Calculations on As substituting for S in Mg4STe3 [Pmm2] (1 in 4) with DD-RSH-CAM yield a calculated gap between filled and empty levels of 1.721 eV, a net spin moment of the cell of 1 μB and a largest spin moment on one atom of 0.357 μB.
Calculations on a neutral vacancy on the sulfur sublattice (VS) in HgSnS [#2] (supercell of 36 atoms) with GGA-PBEsol yield a calculated gap between filled and empty levels of 0.000 eV.